First-principles data

DFT-PBEsol run on hydrogen-covered 2×1 silicon (001) surface, band of the bend of GeH bonded to three Si (2 modes per cell) at the reacting site before the step BH3(g) + H* → BH2* + H2(g) (at a surface Ge atom next to Si), cell area 2.4 nm² (remark: not checked against measurements; rough, from few k-points) finished: infrared band strength per cell, summed over the two in-plane axes = 590 km/mol
r²SCAN+rVV10//rev-vdW-DF2 run on reaction RuO(tmm)* → RuO* + tmm* on Ru(0001), tmm: trimethylenemethane (remark: this method puts whole depositions too far uphill) finished: ΔE_r (each adsorbed species calculated separately) = 0.16 eV
r²SCAN ΔSCF on r²SCAN+rVV10 geometries run on bare C54-TiSi2(001), F atom (in F3S; bonded to S; F-S 1.73 Å) of reacted SF6 (split into F3S (on Si) and 3 × F (on Ti)), coverage 0.64 per nm² (remark: its lab check passed, but had no case like this; the thin slab distorts; the surface is metastable, as it has a lower form; other products may be lower; a charge-transfer final state, so the main line may lie higher) finished: F 1s core-electron binding energy (CEBE) from E_F on a scale anchored to one measured line = 683.56 eV
rev-vdW-DF2 run on the reaction CH3OH* → CH3O* + H* on Rh(111) precovered with 3.0 CH2CHCH2 per nm², 1.01 nm² cell (remark: this method missed its lab check on clean surfaces' barriers) finished: E_a from the adsorbed reactant = 0.64 eV, reverse activation energy relative to the separately adsorbed products = 0.81 eV
transition-state theory on r²SCAN+rVV10 run on amorphous HfO2 with 6.7 OH per nm², reaction imidazole → N2C3H3* + H* (by N-H scission), 1.19 nm² cell, gas at 10 Pa (remark: this method missed its lab check on sticking probabilities; one patch of a glass that a learned potential made; with estimated vibrations) finished: log10 of the prefactor of the reaction from the adsorbed state in s⁻¹ at 250 °C = 12.8, log10(k/s⁻¹) from the adsorbed state at 250 °C = 7.8
DFT (r2SCAN) run on interstitially incorporated Mo in amorphous Al₂O₃, q = +2, ensemble mean over amorphous models, lowest-energy site in each (remark: this method missed its lab check; a learned potential made the glass) finished: shortest Mo–X distance (X = any atom) = 2.10 Å
ωB97M-V/SMD//B3LYP-D4 run on aqueous cleavage of the In-O bond of In(OH)2(H2O)-OZn(OH)(H2O)2 (a cluster model of an oxide of In, Ga, Zn or Sn, such as IGZO or ITO) by H3PO4, with 3 more explicit water molecules and 1 mol dm⁻³ etchant, entering group attaches to the metal first, not the most favourable route found (remark: this method missed its lab check; the vibrations don't confirm a saddle; the metal has fewer neighbors than in many solids, so may react far more easily than its film; the metal may hold too few waters; ωB97M-V's barriers on metals are below measured ones; forms with a further bridge, which can be much lower, were left out) finished: effective activation Gibbs energy at 25 °C (maximum rise above the lowest preceding minimum, reactants included) = 27.4 kJ/mol
DD-r²SCAN run on quartz (silicon(IV) oxide) in P3₂21, no. 154, substitutional Zn on the Si site, total magnetic moment 1 μB for q = +1 and 0 μB for q = 0, metastable configuration at q = +1 (remark: it has rearranged away from the named sites; the same atoms are lower as another defect) finished: mass-weighted structural difference ΔQ = (Σ m_i ΔR_i²)^½ between charge states +1 and 0 = 9.72 amu^½ Å, largest atom displacement on changing charge state, +1/0 = 1.05 Å
optB88-vdW//r²SCAN+rVV10 run on a-Si₃N₄ slab terminated by NH₂ (4.3 nm⁻²) and NH (4.3 nm⁻²), reaction Mo(cht)(CO)3 → Mo(cht)(CO)2* + CO (Mo(cht)(CO)3 = tricarbonyl(cycloheptatriene)molybdenum) at a full inhibitor layer of butanal (bound by butanal → C4H8O*; 0.9 per nm²), 1.16 nm² supercell (remark: not checked against measurements; an unconfirmed saddle; its edge-sharing tetrahedra may be unusually reactive; one patch of a glass that a learned potential made; the slab has a lower form) finished: apparent activation energy relative to the separated reactants = 0.29 eV, activation barrier from the adsorbed state = 1.38 eV, shift of the transition-state energy by the inhibitor, inhibited less uninhibited surface, each at its best site = -0.18 eV
scalar-relativistic ωB97M-V run on rhodium–barium neutral-atom pair in isolation, head-on approach along the lowest potential curve found, at the stated c.m. energy (remark: not checked against measurements) finished: minimum internuclear distance at a collision energy of 1000 eV = 0.721 Å, minimum internuclear distance at a collision energy of 3000 eV = 0.522 Å
PBEsol + non-self-consistent spin-orbit coupling on rescaled r²SCAN geometries run on tungsten monocarbide in P-6m2, no. 187, self-supporting film (orientation (10-10), thickness 1.26 nm), C-terminated upper face, dissimilar lower face, 10 atomic layers, I ∥ [0001] at 300 K (remark: not checked against measurements; functionals differ widely on its moments) finished: width-normalized ballistic conductance at ΔE_F = -0.2 eV = 10.1 G₀/nm, width-normalized ballistic conductance at ΔE_F = -0.1 eV = 10.0 G₀/nm, width-normalized ballistic conductance at ΔE_F = +0.1 eV = 9.96 G₀/nm, width-normalized ballistic conductance at ΔE_F = +0.2 eV = 9.75 G₀/nm
hybrid DFT (HSE06) run on N_O defect in a-In-Zn-O (In/Zn = 1/2), original local environment of the O site: 2 Zn at 2.00 and 2.09 Å, 2 In at 2.08 and 2.09 Å (remark: a learned potential made the glass; not checked against measurements, and a related check on crystals missed; a single hole may be bound too weakly; one site in one model; may include the glass's own relaxation; includes a lasting rearrangement of the glass) finished: (+/0) level's depth below the conduction band minimum = 0.06 eV, (0/-) level's depth below the conduction band minimum = 0.61 eV, (+/0) level relative to the valence band maximum = 2.04 eV, (0/-) level relative to the valence band maximum = 1.49 eV
r²SCAN+rVV10//rev-vdW-DF2 run on dissociation step *C₂H₅ → *CH₃ + *CH₂ on the (111) facet of Mo (remark: not checked against measurements) finished: ΔE_r (each adsorbed species calculated separately) = -0.12 eV
TASK on r²SCAN geometries run on Si₃Ge (P-4m2) doped with arsenic to 2.5×10²⁰ cm⁻³ (2.08% of the germanium sites), ordered alloy supercell, periodic charge-neutral doping, pristine r2SCAN lattice constants, SOC not included (remark: not checked against measurements) finished: free electrons per dopant = 1
DD-RSH-CAM run on zinc monoxide, interstitial C finished: nearest-neighbour distance d_NN of C (neighbour: O), charge +4 = 1.25 Å, nearest-neighbour distance d_NN of C (neighbour: O), charge +2 = 1.25 Å, nearest-neighbour distance d_NN of C (neighbour: O), charge +1 = 1.19 Å, nearest-neighbour distance d_NN of C (neighbour: O), charge 0 = 1.26 Å
DFT (r2SCAN) run on amorphous oxide with a metal composition of In:Ga:Zn = 5:1:3, Zn atom (bonded to 4 O; 3.35 Å from the defect) at interstitial H (charge -1; as a hydroxyl; nearest metals Ga at 2.4 Å, In at 2.4 Å, In at 2.7 Å, Ga at 2.9 Å and In at 2.9 Å) (remark: not checked against measurements; a learned potential made the glass; the structure isn't a minimum in HSE06; metals trap two of the electrons, and in HSE06 such forms are almost never as stable as charge +1; includes a lasting rearrangement of the glass; without the cell's charged background, about 0.2 eV higher per unit of positive charge; with the core hole its sign may differ) finished: ΔE_B(Zn 1s, initial state) with respect to the pristine-film Zn average = 0.26 eV, Zn 1s binding energy shift in the initial-state approximation, relative to the same atom without the defect = 0.17 eV
RPBE run on bcc Mo(001) / Al-terminated CsCl-type NiAl(001) junction, layers listed bottom to top, 4:5 commensurate supercell, up to 0.8% strain, close-packed directions misaligned by 27° between successive crystals (remark: the same calculation in r2SCAN missed its lab check; an idealized interface) finished: W_ad (NiAl on Mo) = 3.06 J m-2
LAK on r²SCAN geometries run on amorphous oxide with a metal composition of In:Ga:Zn = 10:1:1, O atom (bonded to 3 In; 2.92 Å from the defect) at an O vacancy (charge +2; the missing O was bonded to 4 In; nearest metals In at 2.1 Å, In at 2.4 Å, In at 2.6 Å, In at 2.6 Å and Zn at 3.4 Å) (remark: such values missed their lab check; a learned potential made the glass) finished: ¹⁷O C_Q = 3.93 MHz
PBEsol on r²SCAN geometries run on Au on Pd's site in amorphous Pd78Cu6Si16, mean over sites (remark: not checked against measurements; a learned potential made the glass; sites were chosen for an easy hop of the host's atom) finished: binding energy with an adjacent palladium vacancy, positive when binding is favorable = 0.10 eV
rev-vdW-DF2 run on CH₃Br surface species on a Mo₃Si(110) slab with silicon termination finished: change in zero-point vibrational energy (ZPVE) upon adsorption = 0.02 eV, net charge of the adsorbed species by Bader analysis = 0.01 e, change in work function due to adsorption of one adsorbate per 1.35 nm² = -0.54 eV, highest-frequency harmonic mode of the adsorbate = 3103 cm⁻¹
LAK on r²SCAN geometries run on low-density amorphous structure of InGaZnO₄ at 5.53 grams per cubic centimetre, O atom (bonded to 3 In and 1 Zn; 3.71 Å from the defect) at interstitial H (charge -1; as H on metal; nearest metals In at 1.8 Å, In at 2.1 Å, Zn at 2.9 Å, In at 3.4 Å and In at 3.5 Å) (remark: such values missed their lab check; a learned potential made the glass; usually not the lowest form at this charge) finished: ¹⁷O C_Q = 2.56 MHz
HSE06 (partly with r²SCAN force constants) + T-matrix and Boltzmann transport run on zinc-blende AlAs in F-43m, Se on As's site, charge +1, no free-carrier scattering, 1e20 defects/cm³ (remark: the same calculation in r2SCAN missed its lab check on dopants that give free carriers; the defect's scattering is probably a little low; the change in the bonds probably reaches beyond the atoms calculated) finished: phonon heat conductivity at a temperature of 200 K = 142 W/(m K), phonon heat conductivity at a temperature of 400 K = 62.6 W/(m K), phonon heat conductivity at a temperature of 600 K = 38.3 W/(m K)
one-shot HSE06 on r²SCAN+rVV10 orbitals and geometries run on freestanding (11-20)-oriented film of wurtzite AlN (P63mc, 5 cation layers thick), before adsorption (remark: not checked against measurements) finished: specific surface energy (mean of both faces) = 2.5 J m-2, ΔE vs. bulk WZ (P63mc) = 819.3 meV per cation
PBE0-D3(BJ)/SMD//B3LYP-D4 run on aqueous Si(OH)₃-OSi(OH)₃ + OH⁻ reaction (Si–O cleavage, SiO₂ cluster model), associative attack at 1 molar etchant, with 6 more water molecules included explicitly (remark: this method missed its lab check; in ωB97M-V/SMD it lies below a neighboring minimum, so is no barrier from that side) finished: ΔG(separated reactants → TS2) at 25 °C with 2 H transfers in TS2 = 14.4 kJ/mol
r²SCAN-D4/SMD//B3LYP-D4 run on wet-etch step in which HF and H₃O⁺ in water jointly break the Si-O bond of the SiO₂ cluster model SiF₃-OSi(OSiH₃)₃, associative mechanism, 3 additional explicit waters, preformed etchant complex at 1 mol/L (remark: this method missed its lab check) finished: Gibbs free energy of association of the separated reactants into the reactant complex at 25 °C = 33.0 kJ/mol, G(TS1) − G(separated reactants) for Si–F bond formation with H transfer at 25 °C = 43.4 kJ/mol, ΔG(INT1, adduct) at 25 °C relative to separated reactants = 28.9 kJ/mol, G(TS2) − ΣG(isolated reactants) for the Si–O bond-forming step at 25 °C = 41.7 kJ/mol, relative Gibbs energy of the adduct INT2 (25 °C, separated reactants as zero) = 34.5 kJ/mol, Gibbs free energy of the third intermediate (adduct) relative to the separated reactants at 25 °C = 26.7 kJ/mol
DLPNO-CCSD(T)/CBS//B3LYP-D4 plus ωB97M-V/SMD solvation run on the aqueous cleavage of the Si-O bond of Si(OH)2F-OSi(OH)3 (a cluster model of SiO2) by OH⁻, 1 further explicit water, etchant at 1 mol/L, associative path (remark: this method missed its lab check; with so few waters the separated reactants lie too high, so the etchant seems too reactive) finished: Gibbs free energy of association of the separated reactants into the reactant complex at 25 °C = -61.8 kJ/mol, G(TS1) − G(separated reactants) for Si–O bond formation with H transfer at 25 °C = -20.0 kJ/mol, Gibbs free energy change for forming the intermediate adduct from the separated reactants at 25 °C = -60.6 kJ/mol, G_rel(TS2) at 25 °C (Si–O bond rupture, isolated reactants = 0) = -22.1 kJ/mol, relative Gibbs energy of the post-reaction complex (25 °C, separated reactants as zero) = -46.0 kJ/mol
r²SCAN+rVV10 run on slab model of the orthorhombic Pca21 Hf₀.₅Zr₀.₅O₂ (100) surface (free-standing, 6 cation layers), polar axis along c, alternating Hf and Zr planes, 4 H₂O adsorbed per 26 Å² surface cell on each side (remark: not checked against measurements) finished: in-plane surface stress τ in the direction of the 5.04 Å cell vector (positive in tension) = -0.04 N/m, surface stress ⊥ 5.04 Å cell edge (+ tensile, − compressive) = -1.88 N/m, absolute shear surface stress along the 5.04 Å lattice vector = 0.39 N/m
DFT (r2SCAN) run on layered hexagonal (held flat) GaN with B on 8.33% of the cation sites, clamped to the wurtzite phase's (0001) plane at +1% biaxial strain, one quasi-random Ga44B4N48 cell (remark: not checked against measurements) finished: lattice parameter a = 3.163 Å, unit-cell edge c = 5.155 Å
r²SCAN on r²SCAN+rVV10 geometries run on Si₄₀O₇₀ model of amorphous SiOₓ with x = 1.75, reaction Si-Si + HF → Si-F + H-Si of one molecule with one Si-Si bond, average of 3 typical bonds (remark: the same calculation in r2SCAN+rVV10 missed its lab check on reaction energies; the glass is a bond-switching model; many such bonds gave no path) finished: reaction energy relative to the gas-phase molecule and the pristine glass (negative = exothermic) = -0.81 eV
PBE0-D3(BJ)//ωB97X-D3(BJ) run on gas-phase ion-pair formation e⁻ + SiMe3(NHMe) → SiMe2(NHMe)⁺ + CH3⁻ + e⁻ (remark: not checked against measurements) finished: reaction threshold energy from thermochemistry at 0 K = 9.36 eV
B3LYP-D4/C-PCM run on second intermediate for Si-N bond breaking in Si3N4 wet etching by aqueous H₃PO₄ (cluster model Si(NH₂)₂F-NHSiH₃), 1 further explicit water, etchant at 1 mol/L, associative path; at this point: adduct finished: Si–N distance to the leaving group = 1.711 Å, new Si–O bond length = 1.667 Å, entering group–reaction centre–leaving group bond angle = 122 degrees
hybrid DFT (HSE06) run on t-phase ZrO₂ (P42/nmc) doped with 6.25% Al (cation-site basis) and 3.12% F (anion-site basis), unstressed, disorder represented by a single Zr₃₀Al₂O₆₂F₂ quasirandom cell (remark: not checked against measurements) finished: theoretical band-gap energy (counting any defect levels) = 5.8 eV